Calculated properties

| formula | space group | method | E_form [eV atom⁻¹] | measured |
|---|---|---|---|---|
| ZrSi2 | Cmcm | HSE | -0.71 | formation enthalpy -162 kJ/mol |